Simulation summary

1. GaAs(110), with one OH on each top Ga and one H on each top As, reaction O-H* + ZnEt2 → O-ZnEt* + C2H6 (first ligand exchange), 1.35 nm² cell: r2SCAN+rVV10 (remark: not checked against measurements) ΔE_ads before reaction (negative if bound) -0.87 eV, net reaction energy including product desorption, from separated reactants to separated products -1.47 eV, reaction energy ΔE, separated reactants → adsorbed products (before desorption) -1.74 eV, product desorption energy 0.27 eV
2. amorphous Ta2O5 with 4.7 OH per nm², reaction O-Zr(NEtMe)3* + H2O → O-Zr(NEtMe)2(OH)* + HNEtMe (co-reactant's ligand exchange; following O-H* + Zr(NEtMe)4 → O-Zr(NEtMe)3* + HNEtMe; the grafted Zr is bonded to one O and one OH of the surface), 1.27 nm² cell: rev-vdW-DF2//r2SCAN+rVV10 (remark: r2SCAN+rVV10 missed its lab check on barriers; a barrierless path may exist; a higher saddle may lie on the way; a lower path may exist; one patch of a glass that a learned potential made; other bonds change too; the path ends above the lowest product, and the step's own rise may be far lower; the saddle covers only a later part of the step) effective energy barrier including the desorption step (largest climb from any state to any later state) 0.90 eV
3. 2H-WSe2 (P63/mmc) with O on 1% of the Se sites (3.2×10²⁰ cm⁻³), bulk layered crystal, periodic array of neutral dopants, at the undoped r2SCAN+rVV10 lattice, no spin-orbit coupling: r2SCAN on r2SCAN+rVV10 geometries (remark: not checked against measurements) E_c(0.25 of K→H) − E_CBM in the undoped host 0.256 eV, doped-minus-undoped energy of the conduction valley at 0.25 of the way from K to H relative to the conduction band edge -0.022 eV, E_VBM − E_v(K) in the undoped host 0.224 eV, doped-minus-undoped depth of the valence valley at K below the valence band edge 0.033 eV
4. Ti(0001) with 3.4 Br/nm² on the terrace, etch step *TiBr3 + *Br → TiBr4(g) (the Ti is an adatom, and takes Br from the terrace), periodic surface cell, 1.19 nm² in area: rev-vdW-DF2//r2SCAN+rVV10 (remark: not checked against measurements; its electronic state is in doubt; r2SCAN+rVV10's magnetism here may be an artefact; the saddle may be that of another motion) forward activation barrier from an intermediate state 0.34 eV, E_TS − E_intermediate for the reverse step 0.25 eV, overall activation barrier including product desorption (maximum energy increase from any state to a subsequent one) 6.05 eV